Calculations on aqueous [HfCl3(OH)3]²⁻ (octahedral, singlet) with B3LYP-D4/C-PCM with no outer waters yield a Hf–Cl bond length of 2.605 Å and a Hf–O(hydroxo) bond length of 2.036 Å.